DFT results

ωB97X-D3(BJ) run on gas-phase protolysis Rh(cod)Cp + HBr → Rh(cod)Br + CpH, cod: 1,5-cyclooctadiene finished: Rh-C distance (reacting bond in the first reactant) = 2.22 Å, Rh-C Mayer bond order (reacting bond in the first reactant) = 1.81, Hirshfeld charge on the Rh in the first reactant = 0.35 e, H-Br distance (reacting bond in the second reactant) = 1.42 Å, H-Br Mayer bond order (reacting bond in the second reactant) = 0.99
ωB97X-D3(BJ) run on the transition state of the gas-phase ligand exchange Rh(EtCp)(CO)2 + AlCl3 → RhCl(CO)2 + Al(EtCp)Cl2, singlet path, step 2 of 2 finished: Rh-C distance (bond that the reaction breaks) = 2.68 Å, Rh-C Mayer bond order (bond that the reaction breaks) = 0.41, Al-Cl distance (bond that the reaction breaks) = 2.21 Å, Al-Cl Mayer bond order (bond that the reaction breaks) = 0.77, Rh-Cl distance (bond that the reaction forms) = 2.41 Å, Rh-Cl Mayer bond order (bond that the reaction forms) = 0.47